First-principles data

[r²SCAN+rVV10] initially bare monoclinic HfO2(-111), after adsorbing 10.7 HF per nm², 1.31 nm² cell (remark: a rebuilt layer, which a real surface needn't reach; from a provisional projection): ⟨ICOHP⟩ of intact O–Hf back bonds before modification (lifted surface O bearing 2 added H) = -6.18 eV, ICOHP on the modified surface averaged over the intact backbonds to Hf neighbors of a raised surface O bearing 2 added H = -3.23 eV